DFT results

According to DFT (r2SCAN), a (213) slab of OsRe2Nb5 [I4/mmm] has a surface formation energy of 3.13 J m⁻².
At the r2SCAN+U+rVV10 level, a (301) slab of Cu2NaO4 [I41/a] shows a surface formation energy of 0.65 J m⁻².
At the DFT (r2SCAN) level, the (33-1) surface of ZnBe2Te3 [Cc] shows a surface formation energy of 0.39 J m⁻².
At the DFT (r2SCAN) level, a (210) slab of cubic AlF3 shows a surface formation energy of 1.00 J m⁻².
At the DFT (r2SCAN) level, the (001) surface of ScCo2B2 [I4/mmm] (no spin) shows a surface formation energy of 2.32 J m⁻².
According to DFT (r2SCAN), a (101) slab of TaBiCaSrO6 [P21] (remark: perhaps lowered by a distortion) has a surface formation energy of 0.99 J m⁻².
At the DFT (r2SCAN) level, the (310) surface of GeMo2O6 [Pbcn] shows a surface formation energy of 0.93 J m⁻².
According to r2SCAN+rVV10, a (013) slab of VCuTl2Te4 [Fddd] has a surface formation energy of 0.23 J m⁻².